Computed values

SrZrAsPO8 in Cm / PBEsol / largest normal-mode wavenumber at the simulation cell's Brillouin-zone center 1138 cm^-1